wadsleyite (magnesium orthosilicate), Mn_Si, sublattice concentration 1/8; r2SCAN+rVV10 (remark: doubtful: the cell isn't fully relaxed); net spin magnetic moment per cell: 3 μ_B; maximum spin magnetic moment on a single atom: 2.428 μ_B
tetragonal USbTe (P4/nmm), neutral V_U, supercell of 24 atoms; DFT-HSE06 (remark: doubtful); net spin magnetic moment per cell: 15.43 μ_B
tetragonal zirconium silicate (I41/amd), B_Si, sublattice concentration 1/8; DFT-r2SCAN; net spin magnetic moment per cell: 1 μ_B; maximum spin magnetic moment on a single atom: 0.181 μ_B
NaLiTe (P-62m), Bi substituting for Te (next to 6 Li and 3 Na), 1 in 9; optB88-vdW+SOC (remark: doubtful); net spin magnetic moment per cell: 0.484 μ_B; maximum spin magnetic moment on a single atom: 0.148 μ_B; largest magnitude of the atomic orbital moment μL: 0.128 μ_B
triclinic ZrSn3SSe7 (P1), Cl_Se (site 1 of 7), sublattice concentration 1/14; DFT (LDA) (remark: doubtful); net spin magnetic moment per cell: 0.000 μ_B; maximum spin magnetic moment on a single atom: 0.000 μ_B
cubic Ba2CoReO6 (barium cobalt rhenium oxide) (Fm-3m), Cd_Co, sublattice concentration 1/4; DFT-r2SCAN (remark: not the ground state); net spin magnetic moment per cell: 5 μ_B; maximum spin magnetic moment on a single atom: 2.426 μ_B
cubic LiCa4B3N6 (Im-3m), Si_B, sublattice concentration 1/6; DFT-r2SCAN; net spin magnetic moment per cell: 1 μ_B; maximum spin magnetic moment on a single atom: 0.158 μ_B
orthorhombic NaAlP2S6 (Fdd2), Br_S (site 2 of 3), sublattice concentration 1/24; r2SCAN-L; net spin magnetic moment per cell: 1 μ_B; maximum spin magnetic moment on a single atom: 0.222 μ_B
trigonal ordered In0.75Ga0.25Te0.5Se0.5 (P3m1), neutral V_Ga (site 1 of 2), supercell of 48 atoms; r2SCAN+D3(BJ) (remark: doubtful: the moment doesn't fit the electron count, so bands are partly filled on this k-mesh); net spin magnetic moment per cell: 0.556 μ_B; maximum spin magnetic moment on a single atom: 0.055 μ_B
monoclinic ordered Ga0.5Al0.5Cl2 (P21/c), Se_Cl (site 2 of 4), sublattice concentration 1/16; mBJ; net spin magnetic moment per cell: 1 μ_B; maximum spin magnetic moment on a single atom: 0.409 μ_B
TiSnS2Se2 (P3m1), P substituting for Se (site 3 of 4), 1 in 16; rVV10 (remark: doubtful: the moment doesn't fit the electron count, so bands are partly filled on this k-mesh); net spin magnetic moment per cell: 0.778 μ_B; maximum spin magnetic moment on a single atom: 0.134 μ_B
ZrV2O7 (Pa-3), In substituting for Zr, 1 in 4; r2SCAN+D3(BJ)-ATM; net spin magnetic moment per cell: 1 μ_B; maximum spin magnetic moment on a single atom: 0.065 μ_B
rhombohedral LaNiO3, Y_La, sublattice concentration 1/8; DFT-HSE06; net spin magnetic moment per cell: 8 μ_B; maximum spin magnetic moment on a single atom: 1.231 μ_B
ilmenite-type magnesium metagermanate, Au_Mg, sublattice concentration 1/8; DFT-PBEsol; net spin magnetic moment per cell: 1 μ_B; maximum spin magnetic moment on a single atom: 0.472 μ_B
trigonal RaAlO6I (P312), neutral I_i, supercell of 27 atoms; PBEsol+SOC (remark: doubtful: the cell's symmetry or starting geometry may have kept it from a lower structure); net spin magnetic moment per cell: 0.935 μ_B; maximum spin magnetic moment on a single atom: 0.399 μ_B
monoclinic ordered Sn0.25Si0.75O2 (C2), neutral V_Si (site 1 of 2), supercell of 24 atoms; DFT (LDA); net spin magnetic moment per cell: 4 μ_B; maximum spin magnetic moment on a single atom: 0.867 μ_B